Simulation summary

crystal, system, theory, remark, result
"hydroxylated α-cristobalite SiO2(101) (single silanols, 4.9 OH/nm²)", "V atom (in Cl2HOV; bonded to O and 2 Cl, and to 2 O of the surface) of the adsorbed product of the step O-VCl3* + H2O + H2O → O-VCl2(OH)* + HCl + H2O (earlier: VCl4 binds at O-H and loses Cl as HCl), coverage 0.61 × 10¹⁴ cm⁻²", PBEsol ΔSCF on r2SCAN+rVV10 geometries, "not checked against measurements; the product may have lower forms; less sure, as electrons probably drifted into a level that the hole pulls down; about the mean of a spin-split line; less sure for a transition metal in a compound", shift in vanadium 2p3/2 binding energy from that of vanadium bonded to O and 3 Cl in VOCl3 vapour -1.67 eV
amorphous In-Ga-Zn oxide (In:Ga:Zn = 3:1:1), "O atom (bonded to 3 In and 1 Zn; 3.07 Å from the defect) at an O vacancy holding one H (charge +1; as H on metal; the missing O was bonded to 2 In and 2 Zn; nearest metals Zn at 1.9 Å, Zn at 1.9 Å, In at 2.1 Å, In at 2.5 Å and Zn at 3.7 Å)", r²SCAN, "not checked against measurements; a learned potential made the glass; without the cell's charged background, about 0.2 eV higher per unit of positive charge; with the core hole its sign may differ", "ΔEB(O 1s, initial state) with respect to the pristine-film O average -0.02 eV; change in the atom's initial-state O 1s binding energy on introducing the defect -0.06 eV"
γ-InSe (R3m) doped with Br on 3.12% of the Se sites (5.3×10²⁰ cm⁻³), "bulk layered structure, periodic neutral dopants, site beside 3 In in the upper half of the layer (along z), host r2SCAN+rVV10 lattice, Wyckoff site symmetry 3m, SOC off", TASK on r2SCAN+rVV10 geometries, "not checked against measurements; another form is close in energy, and other methods may prefer it", "energy shift of the top of the valence band on doping, with the cores of the host atoms lined up -0.056 eV; spectral weight retained by the valence band edge 98 %; VBM weight on Br 0.6 %; ΔE_CBM (doped minus undoped, host cores aligned) -0.086 eV; fraction of spectral weight preserved at the conduction band edge 98 %; atom-projected weight of Br at the conduction band edge EC 1.4 %"
amorphous Ga-Zn oxide (Ga:Zn = 2:1), "O atom (bonded to 2 Ga and 1 Zn; 3.16 Å from the defect) at an O vacancy (charge 0; the missing O was bonded to 2 Ga and 1 Zn; nearest metals Zn at 1.6 Å, Ga at 1.7 Å, Ga at 2.4 Å, Ga at 3.1 Å and Ga at 3.2 Å)", LAK on r2SCAN geometries, such values missed their lab check; a learned potential made the glass, C_Q (e²qQ/h) of ¹⁷O 4.77 MHz
"bare Si0.5Ge0.5(100), with buckled dimers (p(2×2))", "O atom (bonded to H and C) of intact adsorbed HCOOH, coverage 0.82 per nm²", PBEsol ΔSCF on r2SCAN+rVV10 geometries, "not checked against measurements; one random arrangement of the alloy; less sure, as electrons probably drifted into a level that the hole pulls down", BE(O 1s) − BE(O 1s of O bonded to H and C in gaseous HCOOH) -2.02 eV
monoclinic (P21/c) Hf0.5Zr0.5O2 with Se on 6.25% of the anion sites, "stress-free, one quasi-random Hf16Zr16O60Se4 cell", r2SCAN+rVV10, -, "Z*(Hf), mean 5.34 e; Z*(Zr), mean 5.20 e; Z*(O), mean -2.68 e; Z*(Se), mean -1.89 e"
w-AlN, "Hf_Al–Si_Al pair, charge +1, spin 1/2, about C1 symmetry, nucleus: Si with 4 N at 1.73 to 1.78 Å, part of the defect, 3.25 Å from the atom with the most spin", DD-PBE0 on HSE06 geometries, sensitive to the k-mesh, Voronoi spin population of the atom 0.018 electrons
"one Zr atom on free-standing monolayer 1T-PtSe2 with two Se vacancies, one in each face and as close as they can be", -, r2SCAN+rVV10, "this method missed its lab check; at its deepest site the atom has taken the place of one Pt, which it pushed off; a lower state that displaces an atom of the sheet isn't counted", "depth of the deepest binding site below the free-atom energy (positive if bound) 8.00 eV; energy relative to bulk Zr at its deepest site -2.05 eV; most favorable site energy, adatom on the perfect sheet as reference -4.40 eV"